Calculated properties

With transition-state theory on rev-vdW-DF2//r2SCAN+rVV10 (no better than guessing on published processes), we obtain for the initial uptake of RuO4 after the inhibitor (dimethylamino)trimethylsilane (100 Pa; a full layer wherever it stays) on Cu(111) (bare) versus SiOCH, represented by methylated amorphous SiO2 with 2.8 Si–CH3 and 1.4 OH per nm² (10 Pa precursor partial pressure) (remark: this method missed its lab check on sticking probabilities; first steps on ideal surfaces, not a film's selectivity; one patch of a glass that a learned potential made; the limits are for a further step that takes 1 s or no time; the slab may have a lower form; this approach missed its lab check on selectivity; uptake on Cu(111) may be too high; uptake on SiOCH is rough) a lower limit of log_10[R_uptake(Cu(111))/R_uptake(SiOCH)] at 250 °C of 11.5, a lower limit of log_10[R_uptake(Cu(111))/R_uptake(SiOCH)] at 350 °C of 10.3, an upper limit of the common logarithm of the uptake rate on Cu(111) divided by that on SiOCH, 250 °C of 12.7 and an upper limit of the common logarithm of the uptake rate on Cu(111) divided by that on SiOCH, 350 °C of 13.3.